DFT results

[HSE06 on r²SCAN geometries] clean Si(100) (p(2×2), buckled dimers), recoil ejection of Si from the surface, kick 50° from the outward normal at a random open azimuth to the Si atom, which has 3 Si-Si bonds to the surface and is outermost, 1.18 nm² cell at 0 K (remark: the same calculation in r2SCAN missed its lab check on differences between elements' cohesive energies): vertical dissociation energy for removing a neutral silicon atom at fixed geometry = 6.47 eV